Simulation summary

- Sr2ScGaO5 in Ima2: r2SCAN Sc quadrupolar coupling magnitude 33.8 MHz, highest Sc NQR frequency 7.17 MHz, electric field gradient Vzz at Ga -8.24 ×10²¹ V/m², electric field gradient asymmetry η at the gallium nucleus 0.18, Ga quadrupolar coupling magnitude 34.1 MHz, highest Ga NQR frequency 17.1 MHz
- LaRuSi2 in P21/m: r2SCAN Ru quadrupolar coupling magnitude 39.1 MHz, highest Ru NQR frequency 11.3 MHz